Simulation summary

compound; space group; method; result
2H-InAs; -; r2SCAN+rVV10; "indium electric field gradient (Vzz) 0.38 ×10²¹ V/m²; electric field gradient asymmetry η at the indium nucleus 0.00; size of the In NMR quadrupolar coupling CQ 7.14 MHz; highest NQR transition frequency for In 1.19 MHz; arsenic electric field gradient (Vzz) 0.74 ×10²¹ V/m²; electric field gradient asymmetry η at the arsenic nucleus 0.00"
BaCa2MgAu4; R-3m; r2SCAN; "barium electric field gradient (Vzz) -2.98 ×10²¹ V/m²; electric field gradient asymmetry η at the barium nucleus 0.00; size of the Ba NMR quadrupolar coupling CQ 17.0 MHz; highest NQR transition frequency for Ba 8.49 MHz; calcium electric field gradient (Vzz) 3.13 ×10²¹ V/m²; electric field gradient asymmetry η at the calcium nucleus 0.00"
CdNbO3F; P21/m; r2SCAN; "fluorine electric field gradient (Vzz) -5.81 ×10²¹ V/m²; electric field gradient asymmetry η at the fluorine nucleus 0.64"
SrNiScSe3; Cmcm; r2SCAN; "strontium electric field gradient (Vzz) 2.09 ×10²¹ V/m²; electric field gradient asymmetry η at the strontium nucleus 0.43; size of the Sr NMR quadrupolar coupling CQ 15.4 MHz; highest NQR transition frequency for Sr 2.53 MHz; nickel electric field gradient (Vzz) 10.0 ×10²¹ V/m²; electric field gradient asymmetry η at the nickel nucleus 0.29"
C9H11FN2O5; P21; r2SCAN+rVV10; "fluorine electric field gradient (Vzz) 28.0 ×10²¹ V/m²; electric field gradient asymmetry η at the fluorine nucleus 0.00"
SrCaMgF6; P-31c; r2SCAN; "strontium electric field gradient (Vzz) 0.08 ×10²¹ V/m²; electric field gradient asymmetry η at the strontium nucleus 0.00; size of the Sr NMR quadrupolar coupling CQ 0.588 MHz; highest NQR transition frequency for Sr 0.098 MHz; calcium electric field gradient (Vzz) 2.83 ×10²¹ V/m²; electric field gradient asymmetry η at the calcium nucleus 0.00"
EuAg4Sb2; R-3m; r2SCAN; "europium electric field gradient (Vzz) -0.85 ×10²¹ V/m²; electric field gradient asymmetry η at the europium nucleus 0.00; size of the Eu NMR quadrupolar coupling CQ 18.6 MHz; highest NQR transition frequency for Eu 5.58 MHz; antimony electric field gradient (Vzz) 4.39 ×10²¹ V/m²; electric field gradient asymmetry η at the antimony nucleus 0.00"
Fr2YCuCl6; Fm-3m; r2SCAN+rVV10; "francium electric field gradient (Vzz) 0.00 ×10²¹ V/m²; yttrium electric field gradient (Vzz) 0.00 ×10²¹ V/m²; copper electric field gradient (Vzz) 0.00 ×10²¹ V/m²; chlorine electric field gradient (Vzz) 6.84 ×10²¹ V/m²; electric field gradient asymmetry η at the chlorine nucleus 0.00; size of the Cl NMR quadrupolar coupling CQ 13.5 MHz"
SrPdAu2Ge; Imm2; r2SCAN; "strontium electric field gradient (Vzz) 0.82 ×10²¹ V/m²; electric field gradient asymmetry η at the strontium nucleus 0.42; size of the Sr NMR quadrupolar coupling CQ 6.01 MHz; highest NQR transition frequency for Sr 0.988 MHz; palladium electric field gradient (Vzz) -6.02 ×10²¹ V/m²; electric field gradient asymmetry η at the palladium nucleus 0.33"
AgSbSeS; P4/mmm; r2SCAN; "selenium electric field gradient (Vzz) 20.4 ×10²¹ V/m²; electric field gradient asymmetry η at the selenium nucleus 0.00; sulfur electric field gradient (Vzz) -11.3 ×10²¹ V/m²; electric field gradient asymmetry η at the sulfur nucleus 0.00; size of the S NMR quadrupolar coupling CQ 19.0 MHz; highest NQR transition frequency for S 9.51 MHz"
C5H9NO2; P212121; r2SCAN+rVV10; "nitrogen electric field gradient (Vzz) 3.52 ×10²¹ V/m²; electric field gradient asymmetry η at the nitrogen nucleus 0.95; size of the N NMR quadrupolar coupling CQ 1.74 MHz; highest NQR transition frequency for N 1.72 MHz"
Pd8InSe2; Cm; r2SCAN; "indium electric field gradient (Vzz) 11.9 ×10²¹ V/m²; electric field gradient asymmetry η at the indium nucleus 0.26; size of the In NMR quadrupolar coupling CQ 221 MHz; highest NQR transition frequency for In 36.7 MHz; selenium electric field gradient (Vzz) 4.31 ×10²¹ V/m²; electric field gradient asymmetry η at the selenium nucleus 0.64"
ThCu2Si2; I4/mmm; r2SCAN; "thorium electric field gradient (Vzz) 6.42 ×10²¹ V/m²; electric field gradient asymmetry η at the thorium nucleus 0.00; size of the Th NMR quadrupolar coupling CQ 483 MHz; highest NQR transition frequency for Th 145 MHz; copper electric field gradient (Vzz) -1.77 ×10²¹ V/m²; electric field gradient asymmetry η at the copper nucleus 0.00"
NdCuSi; P63/mmc; r2SCAN; "copper electric field gradient (Vzz) 8.02 ×10²¹ V/m²; electric field gradient asymmetry η at the copper nucleus 0.00; size of the Cu NMR quadrupolar coupling CQ 42.7 MHz; highest NQR transition frequency for Cu 21.3 MHz; silicon electric field gradient (Vzz) -0.30 ×10²¹ V/m²; electric field gradient asymmetry η at the silicon nucleus 0.00"
Sr3Ca5Mn7FeO24; Cm; r2SCAN+U; "iron electric field gradient (Vzz) 0.49 ×10²¹ V/m²; electric field gradient asymmetry η at the iron nucleus 0.26"
Mn2O(PO4); C2/c; r2SCAN+U; "phosphorus electric field gradient (Vzz) -1.17 ×10²¹ V/m²; electric field gradient asymmetry η at the phosphorus nucleus 0.71"
Zn6Al; P4/nbm; r2SCAN; "aluminum electric field gradient (Vzz) 1.10 ×10²¹ V/m²; electric field gradient asymmetry η at the aluminum nucleus 0.00; size of the Al NMR quadrupolar coupling CQ 3.89 MHz; highest NQR transition frequency for Al 1.17 MHz"
RbCe2Se6; Immm; r2SCAN+rVV10; "rubidium electric field gradient (Vzz) -1.09 ×10²¹ V/m²; electric field gradient asymmetry η at the rubidium nucleus 0.20; size of the Rb NMR quadrupolar coupling CQ 3.50 MHz; highest NQR transition frequency for Rb 1.76 MHz"
Rb2CuFeSe4; Fddd; r2SCAN+rVV10; "rubidium electric field gradient (Vzz) 1.35 ×10²¹ V/m²; electric field gradient asymmetry η at the rubidium nucleus 0.54; size of the Rb NMR quadrupolar coupling CQ 4.36 MHz; highest NQR transition frequency for Rb 2.28 MHz; copper electric field gradient (Vzz) 0.49 ×10²¹ V/m²; electric field gradient asymmetry η at the copper nucleus 0.47"
Sc2ZrGaO; P4/mmm; r2SCAN; "scandium electric field gradient (Vzz) 4.05 ×10²¹ V/m²; electric field gradient asymmetry η at the scandium nucleus 0.92; size of the Sc NMR quadrupolar coupling CQ 21.5 MHz; highest NQR transition frequency for Sc 4.20 MHz; zirconium electric field gradient (Vzz) -2.34 ×10²¹ V/m²; electric field gradient asymmetry η at the zirconium nucleus 0.00"
TlMn(SeO4)2; C2/m; r2SCAN; "thallium electric field gradient (Vzz) -5.91 ×10²¹ V/m²; electric field gradient asymmetry η at the thallium nucleus 0.08; manganese electric field gradient (Vzz) -6.15 ×10²¹ V/m²; electric field gradient asymmetry η at the manganese nucleus 0.24; size of the Mn NMR quadrupolar coupling CQ 49.1 MHz; highest NQR transition frequency for Mn 14.5 MHz"
Sr2InNbO6; Fm-3m; r2SCAN; "strontium electric field gradient (Vzz) 0.00 ×10²¹ V/m²; indium electric field gradient (Vzz) 0.00 ×10²¹ V/m²; niobium electric field gradient (Vzz) 0.00 ×10²¹ V/m²; oxygen electric field gradient (Vzz) 2.14 ×10²¹ V/m²; electric field gradient asymmetry η at the oxygen nucleus 0.00; size of the O NMR quadrupolar coupling CQ 1.33 MHz"
YbIrSn; P-62m; r2SCAN; "tin electric field gradient (Vzz) -1.61 ×10²¹ V/m²; electric field gradient asymmetry η at the tin nucleus 0.60"
Na3Cu3As2; R-3m; r2SCAN; "copper electric field gradient (Vzz) -7.63 ×10²¹ V/m²; electric field gradient asymmetry η at the copper nucleus 0.22; size of the Cu NMR quadrupolar coupling CQ 40.6 MHz; highest NQR transition frequency for Cu 20.5 MHz; arsenic electric field gradient (Vzz) 0.68 ×10²¹ V/m²; electric field gradient asymmetry η at the arsenic nucleus 0.00"
C13H16I2N4O; P-1; r2SCAN+rVV10; "oxygen electric field gradient (Vzz) -14.3 ×10²¹ V/m²; electric field gradient asymmetry η at the oxygen nucleus 0.38; size of the O NMR quadrupolar coupling CQ 8.87 MHz; highest NQR transition frequency for O 2.59 MHz"
CsKGa2H8; R-3; r2SCAN; "cesium electric field gradient (Vzz) -0.41 ×10²¹ V/m²; electric field gradient asymmetry η at the cesium nucleus 0.00; size of the Cs NMR quadrupolar coupling CQ 0.034 MHz; highest NQR transition frequency for Cs 0.007 MHz; potassium electric field gradient (Vzz) 0.29 ×10²¹ V/m²; electric field gradient asymmetry η at the potassium nucleus 0.00"
BaNiSn2; R-3m; r2SCAN; "barium electric field gradient (Vzz) -0.17 ×10²¹ V/m²; electric field gradient asymmetry η at the barium nucleus 0.00; size of the Ba NMR quadrupolar coupling CQ 0.975 MHz; highest NQR transition frequency for Ba 0.488 MHz; nickel electric field gradient (Vzz) -1.68 ×10²¹ V/m²; electric field gradient asymmetry η at the nickel nucleus 0.00"
CdMnIn2Cl6; R-3; r2SCAN+U+rVV10; "cadmium electric field gradient (Vzz) 1.29 ×10²¹ V/m²; electric field gradient asymmetry η at the cadmium nucleus 0.04; manganese electric field gradient (Vzz) 0.36 ×10²¹ V/m²; electric field gradient asymmetry η at the manganese nucleus 0.02; size of the Mn NMR quadrupolar coupling CQ 2.89 MHz; highest NQR transition frequency for Mn 0.866 MHz"
C20H18N2O6; P-1; r2SCAN+rVV10; "nitrogen electric field gradient (Vzz) -9.56 ×10²¹ V/m²; electric field gradient asymmetry η at the nitrogen nucleus 0.02; size of the N NMR quadrupolar coupling CQ 4.72 MHz; highest NQR transition frequency for N 3.56 MHz"
MnRh4Ge2; R-3m; r2SCAN; "manganese electric field gradient (Vzz) 0.16 ×10²¹ V/m²; electric field gradient asymmetry η at the manganese nucleus 0.00; size of the Mn NMR quadrupolar coupling CQ 1.29 MHz; highest NQR transition frequency for Mn 0.388 MHz; germanium electric field gradient (Vzz) 0.97 ×10²¹ V/m²; electric field gradient asymmetry η at the germanium nucleus 0.00"
Cs4SnGeS6; Cm; r2SCAN+rVV10; "tin electric field gradient (Vzz) -13.8 ×10²¹ V/m²; electric field gradient asymmetry η at the tin nucleus 0.98; germanium electric field gradient (Vzz) -9.91 ×10²¹ V/m²; electric field gradient asymmetry η at the germanium nucleus 0.77; size of the Ge NMR quadrupolar coupling CQ 47.0 MHz; highest NQR transition frequency for Ge 7.44 MHz"
ScZn2Ge2; Cmcm; r2SCAN; "scandium electric field gradient (Vzz) 0.49 ×10²¹ V/m²; electric field gradient asymmetry η at the scandium nucleus 0.07; size of the Sc NMR quadrupolar coupling CQ 2.61 MHz; highest NQR transition frequency for Sc 0.558 MHz"